Computed values

gas-phase dissociative electron attachment e⁻ + ZnMe(NMe2) → Zn(NMe2) + CH3⁻
functional: r2SCAN-D4//ωB97X-D3(BJ)
remark: not checked against measurements
thermodynamic threshold energy at 0 K: 3.14 eV

the gas-phase ion-pair formation e⁻ + AuCl(PMe3) → Au(PMe3)⁺ + Cl⁻ + e⁻
functional: B2GP-PLYP-D3(BJ)//ωB97X-D3(BJ)
remark: not checked against measurements
thermodynamic threshold energy at 0 K: 6.70 eV

gas-phase dissociative ionization e⁻ + InH2(iPr) → InH(iPr)⁺ + H + 2 e⁻
functional: CCSD(T)//ωB97X-D3(BJ)
remark: not checked against measurements
thermodynamic threshold energy at 0 K: 9.04 eV

gas-phase ion-pair dissociation e⁻ + YCl3(CO) → YCl2(CO)⁺ + Cl⁻ + e⁻
functional: CCSD(T)//ωB97X-D3(BJ)
remark: not checked against measurements
thermodynamic threshold energy at 0 K: 8.11 eV

dissociative attachment (e + BF → B + F⁻, gas phase)
functional: CCSD(T)//ωB97X-D3(BJ)
remark: not checked against measurements
thermodynamic threshold energy at 0 K: 4.41 eV

gas-phase ion-pair formation e⁻ + InH3(PMe3) → InH3⁻ + PMe3⁺ + e⁻
functional: ωB97M-V//ωB97X-D3(BJ)
remark: not checked against measurements
thermodynamic threshold energy at 0 K: 8.11 eV

electron-induced heterolytic dissociation Mo(CO)2(N2) → Mo(CO)(N2)⁻ + CO⁺ in the gas phase
functional: ωB97M-V//ωB97X-D3(BJ)
remark: not checked against measurements; the double hybrid and the other functionals disagree; a ground state's spin is unsure; spin-contaminated
thermodynamic threshold energy at 0 K: 15.49 eV

the gas-phase ion-pair formation e⁻ + Mo(PF3)2 → Mo(PF3)⁺ + PF3⁻ + e⁻
functional: r2SCAN-D4//ωB97X-D3(BJ)
remark: not checked against measurements; a ground state's spin is unsure
thermodynamic threshold energy at 0 K: 8.14 eV

the gas-phase dissociative ionization e⁻ + LuMe → Lu + CH3⁺ + 2 e⁻
functional: ωB97M-V//ωB97X-D3(BJ)
remark: not checked against measurements; an atom's spin-orbit lowering may be too small
thermodynamic threshold energy at 0 K: 12.93 eV

reaction AlF(g) + e⁻ → Al⁺(g) + F⁻(g) + e⁻
functional: CCSD(T)//ωB97X-D3(BJ)
remark: not checked against measurements
thermodynamic threshold energy at 0 K: 9.58 eV

ionizing electron–MgH(OH) collision producing MgH + OH⁺ + 2e in the gas phase
functional: ωB97M-V//ωB97X-D3(BJ)
remark: not checked against measurements
thermodynamic threshold energy at 0 K: 17.75 eV

ionizing electron–AlH(SiH3) collision producing AlH + SiH3⁺ + 2e in the gas phase
functional: ωB97M-V//ωB97X-D3(BJ)
remark: not checked against measurements
thermodynamic threshold energy at 0 K: 9.37 eV

gas-phase electron–RhClBr2 collision process yielding the RhClBr⁺ fragment ion, a neutral Br atom and 2 free electrons
functional: PBE0-D3(BJ)//ωB97X-D3(BJ)
remark: not checked against measurements; a ground state's spin is unsure
thermodynamic threshold energy at 0 K: 11.47 eV

gas-phase dissociative ionization e⁻ + SiH2(PMe3) → SiH(PMe3)⁺ + H + 2 e⁻
functional: PBE0-D3(BJ)//ωB97X-D3(BJ)
remark: not checked against measurements
thermodynamic threshold energy at 0 K: 9.42 eV

gas-phase dissociative ionization e⁻ + LaCl3(NHMe2) → LaCl3⁺ + HNMe2 + 2 e⁻
functional: PBE0-D3(BJ)//ωB97X-D3(BJ)
remark: not checked against measurements
thermodynamic threshold energy at 0 K: 11.37 eV

gas-phase ion-pair formation e⁻ + BCl(OEt) → BCl⁻ + OEt⁺ (rearranged) + e⁻
functional: ωB97M-V//ωB97X-D3(BJ)
remark: not checked against measurements
thermodynamic threshold energy at 0 K: 10.40 eV

appearance of F⁺ from gaseous ClO3F under electron impact (co-products: ClO3 + 2 e⁻)
functional: CCSD(T)//ωB97X-D3(BJ)
remark: not checked against measurements
thermodynamic threshold energy at 0 K: 20.04 eV

electron-induced heterolytic dissociation RhBr(CO)2 → RhBr(CO)⁻ + CO⁺ in the gas phase
functional: PBE0-D3(BJ)//ωB97X-D3(BJ)
remark: not checked against measurements
thermodynamic threshold energy at 0 K: 13.18 eV

the gas-phase dissociative electron attachment e⁻ + Ru(OMe)3 → Ru(OMe)2⁻ + OCH3
functional: r2SCAN-D4//ωB97X-D3(BJ)
remark: not checked against measurements
thermodynamic threshold energy at 0 K: 1.54 eV

the gas-phase dissociative ionization e⁻ + ZrCl2(OMe) → ZrCl(OMe) + Cl⁺ + 2 e⁻
functional: CCSD(T)//ωB97X-D3(BJ)
remark: not checked against measurements; a ground state's spin is unsure
thermodynamic threshold energy at 0 K: 18.31 eV

the gas-phase dissociative ionization e⁻ + WSCl3 → WCl3 + S⁺ + 2 e⁻
functional: PBE0-D3(BJ)//ωB97X-D3(BJ)
remark: not checked against measurements
thermodynamic threshold energy at 0 K: 15.30 eV

gas-phase dissociative ionization e⁻ + ZrPhCl3 → ZrCl3 + Ph⁺ + 2 e⁻
functional: r2SCAN-D4//ωB97X-D3(BJ)
remark: not checked against measurements
thermodynamic threshold energy at 0 K: 11.49 eV

appearance of Cl⁺ from gaseous SiHCl3 under electron impact (co-products: SiHCl2 + 2 e⁻)
functional: r2SCAN-D4//ωB97X-D3(BJ)
remark: not checked against measurements
thermodynamic threshold energy at 0 K: 17.63 eV

the gas-phase dissociative electron attachment e⁻ + BH2(OMe) → BH(OMe) + H⁻
functional: CCSD(T)//ωB97X-D3(BJ)
remark: not checked against measurements
thermodynamic threshold energy at 0 K: 3.71 eV